## Ni8AgAu3 in No. 187
r2SCAN results
cell volume per atom: 13.2 Å3/atom